Calculated properties

Formula  Space group  System  Theory  Remark  Result
monoclinic Ti$_2$Hf$_5$C$_7$  C2/m  N incorporated on the C sublattice (site 2 of 4), sublattice concentration 1/21  SG4  -  density of states within about 0.4 eV of the Fermi level 0.147 states/eV per atom
monoclinic GaCa$_2$GeAs  P2$_1$/m  (0 1 0)-oriented surface, 8.3 Å thick film  DFT (PBEsol)  -  electron affinity 3.70 eV
hexagonal SnAlTi$_4$C$_2$  P$\bar{6}$m2  -  MS2  -  density of states within about 0.4 eV of the Fermi level 0.407 states/eV per atom
trigonal Nb$_{10}$Ge$_7$  P$\bar{3}$1m  (10$\bar{1}$0)-oriented surface, 13.4 Å thick film  MACE-MPA-0 (machine-learned potential)  -  surface energy 1.82 J/m²
monoclinic Mo$_2$TiS$_6$  Cm  two-dimensional (2D) nanosheet, 1-layer slab  rVV10  -  ionization potential 6.26 eV
monoclinic Ga$_4$NP$_2$As  Cm  Te incorporated on the P sublattice (site 2 of 2), sublattice concentration 1/8  rev-vdW-DF2  doubtful: it includes the strain energy of another functional's geometry  substitution energy 1.02 eV
BaCa2LaAg4  R-3m  neutral La-on-Ag antisite (next to 6 Ag, 3 Ba, 4 Ca and 1 La), 32-atom cell  r²SCAN+D3(BJ)-ATM  -  density of states within about 0.4 eV of the Fermi level 0.698 states/eV per atom
TaW2  P63/mmc  -  PET-OMat-S (machine-learned potential)  -  shear modulus (Hill average) 65.23 GPa; Young's modulus (Hill average) 179.1 GPa; elastic constant C11 348.0 GPa; elastic constant C12 194.6 GPa; elastic constant C13 172.5 GPa; elastic constant C33 338.4 GPa